Calculated properties

aqueous cleavage of the Si-O bond of Si(CH3)(OH)2-OSiH3 (a cluster model of a low-k organosilicate) by acetic acid, 1 M etchant, 3 more waters treated explicitly, associative channel by ωB97M-V/C-PCM//B3LYP-D4 (remark: this method missed its lab check) -> Gibbs energy of activation at 25 °C taken as the largest increase from the reactants or any preceding minimum 84.7 kJ/mol, decadic logarithm of the Eyring–Polanyi rate per bond in s⁻¹ at 25 °C with etchant at 1 mol dm⁻³ -2.0
fluorinated monoclinic HfO$_2$(-111) surface (18.3 F/nm²), surface Hf atom (bonded to 3 O and 4 F, and to C of the adsorbate; 2.2 Å below the adsorbate-free surface's top heavy atom) beside intact adsorbed AlEt3, adsorbed at an areal density of 0.76/nm² by PBEsol ΔSCF on r²SCAN+rVV10 geometries (remark: its lab check passed, but had no case like this; the surface is metastable, as it has a lower form; partly dissociated, with a bond stretched by over 18%; a bond of the surface opens; less sure, as electrons probably drifted into a level that the hole pulls down; less sure for a transition metal in a compound) -> Hf 4f7/2 core-level shift with respect to the substrate line 0.53 eV
Sn_3 on fully CH$_3$-terminated Si(111) (one CH$_3$ on each top Si atom), minimum-energy configuration found, non-reacted with the surface by GGA-PBEsol (remark: the same calculation in r2SCAN+rVV10 missed its lab check) -> energy gain per atom on clustering of isolated adatoms (positive if clustering is favourable) 1.73 eV, ΔE for detaching one adatom to infinite separation on the surface 2.93 eV
Ge–N bond cleavage in GeF$_3$-NHGe(OH)$_3$ (a cluster model of an oxidized germanium nitride surface) by H$_3$PO$_4$ in aqueous solution, 1 M etchant, 3 more waters treated explicitly, associative channel by ωB97M-V/C-PCM//B3LYP-D4 (remark: this method missed its lab check; in ωB97M-V/SMD it lies below a neighboring minimum, so is no barrier from that side) -> Gibbs free energy of TS3 (Ge-O bond formation) relative to the separated reactants at 25 °C -10.4 kJ/mol
MoF$_6$ + CH$_3$SH → Mo(CH$_3$S)F$_5$ + HF TS (protolysis, gas phase), on the S = 0 spin surface by ωB97X-D3(BJ) -> breaking molybdenum–fluorine bond distance 2.15 Å, Mayer bond order of the breaking Mo–F bond 0.50, breaking hydrogen–sulfur bond distance 1.57 Å, Mayer bond order of the breaking H–S bond 0.55, distance between the Mo and S atoms of the bond being made 2.52 Å, Mayer bond order of the forming Mo-S bond 0.90
alpha-Al2O3 (R-3c), interstitial Pt, net spin 1 μB at charge -1 and 0 μB at charge -2, in a metastable form at charge -2 by HSE06 (remark: one charge is never the lowest (negative U); such barriers missed their lab check, and real ones can be far lower) -> classical electron capture barrier at charge -1 from the configuration coordinate diagram 0.09 eV, nonradiative electron capture barrier in the Marcus approximation, charge state -1 before capture 0.06 eV
gaseous SbCl2, name: antimony dichloride by G0W0@ωB97X-D3(BJ)//ωB97X-D3(BJ) (remark: not checked against measurements) -> electron binding energy of occupied level 7, numbered downward from the highest with degenerate levels taken together 12.9 eV, electron binding energy of occupied level 8, numbered downward from the highest with degenerate levels taken together 13.7 eV, electron binding energy of occupied level 9, numbered downward from the highest with degenerate levels taken together 17.5 eV, electron binding energy of occupied level 10, numbered downward from the highest with degenerate levels taken together 18.0 eV, electron binding energy of occupied level 11, numbered downward from the highest with degenerate levels taken together 24.8 eV, electron binding energy of occupied level 12, numbered downward from the highest with degenerate levels taken together 25.5 eV
added In atom in a-Zn$_2$SiO$_4$, total cell charge +3, mean over cells of the lowest-energy site by r²SCAN (remark: a learned potential made the glass) -> Bader charge of In 2.05 e, spin moment of the whole cell (N↑ − N↓) 0.0 μB
monoclinic IGZO (P2/m), F$_{i}$-W$_{In}$ complex, Ga and Zn ordered in rows, charge +1, spin 1/2, on the In site with 6 O at a mean 2.19 Å, about Cs symmetry, nucleus: W with 6 O at 1.74 to 2.08 Å, part of the defect and with the most spin by PBEsol on HSE06 geometries (remark: transition-metal guests' couplings missed their lab check; sensitive to the k-mesh; much of the isotropic part may be the PAW potential's error; the PAW potential made test molecules' isotropic parts too large; the orbital term is left out, and may be large; the isotropic part lacks core polarization) -> isotropic component of the ¹⁸³W hyperfine interaction -45.0 MHz
hydroxylated (-111) face of monoclinic-phase ZrO$_2$ bearing 4.5 bridging OH groups per square nanometer, surface Zr atom (bonded to 6 O, and to Cl of the adsorbate; 1.5 Å below the adsorbate-free surface's top heavy atom; one of 2 alike) beside reacted PCl3 (split into ClP (on O) and 2 × Cl (on Zr)), adsorbed at an areal density of 0.75/nm² by HSE06 ΔSCF on r²SCAN+rVV10 geometries (remark: its lab check passed, but had no case like this; its calibration, in a metal, may not carry over; other products may be lower; less sure for a transition metal in a compound) -> Zr 3d5/2 binding energy (referenced to the vacuum level of the adsorbate-free surface, calibrated to one measured line) 186.29 eV
wurtzite gallium nitride (P6$_3$mc), Mg$_{Ga}$-Cd$_{Ga}$ complex, charge 0, spin 1, about Cs symmetry, nucleus: Ga with 4 N at 1.92 to 1.95 Å, 3.82 Å from the atom with the most spin, mean of 2 alike by HSE06 -> ⁶⁹Ga quadrupole coupling constant -5.14 MHz, EFG asymmetry (V$_{xx}$ − V$_{yy}$)/V$_{zz}$ 0.58, Voronoi atomic spin population ρ 0.000 electrons, N$_s$↑ − N$_s$↓ in the atom's PAW sphere -0.002 electrons, d-orbital spin population in the atom's PAW sphere 0.004 electrons
bare ZnO(10-10) in the wurtzite structure, band of the Mo-O stretch of O bonded to Mo and Zn (one mode per cell) at the reacting site after the step MoO2Cl2 → MoO2Cl* + Cl*, in-plane cell area of 1.3 nm² by GGA-PBEsol (remark: such values missed their lab check in r2SCAN+rVV10; the product may have lower forms) -> harmonic vibrational frequency 851 cm-1